First-principles data

| Compound | Symmetry | Case | Method | Remark | Result |
|---|---|---|---|---|---|
| Gd-substituted wurtzite AlN (33.3% cation-site substitution) | - | (0001) film at -3% biaxial strain, one quasi-random Al32Gd16N48 cell, lowest unconstrained path found for polarization reversal in 48 formula units | r2SCAN+rVV10 | not checked against measurements; the path passes a structure below both polar states | barrier height for polarization switching 17.6 meV per formula unit |
| W(NtBu)2(NMe2)2 adsorbed on hydroxylated anatase TiO2(001), with 4.7 terminal OH per nm² | - | coverage 0.39 per nm², intact | r2SCAN+rVV10 | the real surface's reconstruction is left out | shortest N_ads–Ti_surf bond distance 2.18 angstrom; shortest W_ads–O_surf bond distance 2.17 angstrom; largest change in W–N bond distance upon adsorption 0.160 angstrom; largest change in C–N bond distance upon adsorption 0.028 angstrom; largest change in C–H bond distance upon adsorption -0.012 angstrom |
| RuO4(ads) → RuO3(ads) + O(ads) on Ru(0001) at a NH precoverage of 5.9 nm⁻² | - | 1.02 nm² cell | r2SCAN+rVV10//rev-vdW-DF2 | the same calculation in rev-vdW-DF2 missed its lab check on clean surfaces' barriers; the clean surface's value is doubtful; the top lies below the separated reactants or products | transition-state destabilization relative to the clean surface, both energies referenced to the gas (positive = less stable) 0.59 eV |
| tetragonal lead titanium oxide | - | point defect Cr_i | DD-RSH-CAM | a lower state may be missing; less sure for a partly filled d or f shell; this method missed its lab check | (2+/3+) defect level above the top of the valence band 1.08 eV; (2+/3+) defect level below the bottom of the conduction band 2.80 eV; (+/2+) defect level above the top of the valence band 2.92 eV; (+/2+) defect level below the bottom of the conduction band 0.96 eV |
| amorphous In-Ga-Zn-O (In:Ga:Zn = 2:2:1) | - | H atom (neighbours In at 1.89 Å (which has 5 O), In at 1.92 Å (5 O); nearest O at 2.62 and 2.69 Å) at interstitial H (charge -1; as H on metal; nearest metals In at 1.9 Å, In at 1.9 Å, Zn at 3.0 Å, Ga at 3.3 Å and In at 3.4 Å) | HSE06 on r2SCAN geometries | such values missed their lab check, which had only other elements; a learned potential made the glass; usually not the lowest form at this charge | ²H QCC (C_Q) 0.061 MHz; η (EFG) 0.20 |
| titanium monocarbide (TiC) | Fm-3m, cubic | point defect Si_Ti, rich limits set by the pure elements or spontaneous vacancies, ignoring other compounds | RPBE on r2SCAN geometries | not checked against measurements | solution energy of Si under Ti-rich conditions, relative to bulk Si 2.93 eV; solution energy of Si under C-rich conditions, relative to bulk Si 2.43 eV |
| aqueous cleavage of the Si-Si bond of Si(OH)-Si across the dimer of a nine-atom cage cut from Si(100) and capped with H (a cluster model of silicon) by HF | - | 3 further explicit waters, etchant at 1 mol/L, associative path | r2SCAN-D4/SMD//B3LYP-D4 | this method missed its lab check | ΔG(separated reactants → reactant complex) at 25 °C 16.0 kJ mol⁻¹; Gibbs free energy of the first intermediate (adduct) relative to the separated reactants at 25 °C 48.7 kJ mol⁻¹; ΔG_TS2 (Si-Si breaking, T = 25 °C, relative to the free reactants) 59.0 kJ mol⁻¹; ΔG(IM2) relative to isolated reactants (bond cleaved, new group on central atom, T = 25 °C) 43.8 kJ mol⁻¹; Gibbs free energy of TS3 (2 H transfers) relative to the separated reactants at 25 °C 35.0 kJ mol⁻¹; ΔG of the product complex vs. separated reactants (25 °C) -80.9 kJ mol⁻¹ |
| clean (110) surface of tungsten | - | N atom (in C8H23HfN4; bonded to 2 C and Hf, and to W of the surface; one of 3 alike) of reacted Hf(NMe2)4 (split into C8H23HfN4 (on W) and H (on W)), coverage 0.88 per nm² | PBEsol ΔSCF on r2SCAN+rVV10 geometries | its lab check passed, but had no case like this; other products may be lower | binding energy E_b of the nitrogen 1s level with respect to the Fermi energy after calibration to one experimental line 398.99 eV |
| reaction Rh(acac)(cod)* + O* → Rh(acac)* + cyclo[CH(O)CH2CH2CHCHCH2CH2CH]* on Rh(111) | - | acac: acetylacetonate, cod: 1,5-cyclooctadiene | harmonic transition-state theory on r2SCAN+rVV10//rev-vdW-DF2 | the same calculation in rev-vdW-DF2 missed its lab check on barriers; the path may rise further; only an estimate, as no saddle converged; the slab's lower magnetic state isn't used | log10 of the forward rate constant in site⁻¹ s⁻¹ at 200 °C and unit coverages -14.7; log10 of the forward rate constant in site⁻¹ s⁻¹ at 300 °C and unit coverages -9.7; log10 of the forward rate constant in site⁻¹ s⁻¹ at 400 °C and unit coverages -6.2; log10 of the reverse rate constant in s⁻¹ at 300 °C, per site at unit coverages 1.9 |
| amorphous In-Ga-Zn-O (In:Ga:Zn = 4:2:3) | - | O atom (bonded to 2 In and 1 Ga; 3.22 Å from the defect) at interstitial H (charge -1; as a hydroxyl; nearest metals Ga at 2.4 Å, Zn at 2.6 Å, Zn at 2.8 Å, In at 2.9 Å and Ga at 3.0 Å) | LAK on r2SCAN geometries | such values missed their lab check; a learned potential made the glass; metals trap two of the electrons, and in HSE06 such forms are almost never as stable as charge +1 | ¹⁷O quadrupole coupling C_Q (eQV_zz/h) 4.20 MHz |
| Ce-substituted Pca2₁ Hf0.5Zr0.5O2, 12.5% of cation sites | - | (111) film at -2% biaxial strain, one quasi-random Hf14Zr14Ce4O64 cell, single domain, axis 1 the long one and 3 along the polarization as counted from fluorite | r2SCAN+rVV10 | not checked against measurements | second-order elastic constant C11 401 GPa; second-order elastic constant C22 403 GPa; second-order elastic constant C33 389 GPa; second-order elastic constant C23 146 GPa; second-order elastic constant C13 142 GPa; second-order elastic constant C12 171 GPa |
| H2 on the (110) surface of molybdenum precovered with 2.7 CH2CHCH2 species per nm² | - | 1.12 nm² cell | RPBE//rev-vdW-DF2 | the same calculation in rev-vdW-DF2 missed its lab check on clean surfaces | E_ads (negative if bound) -0.17 eV |